DFT results

- RuAlGa in Fdd2: HSE03 (remark: doubtful: it includes the strain energy of another functional's geometry) RuAl2–RuGa2 mixing energy (Fddd endmembers as reference) -17.82 meV atom⁻¹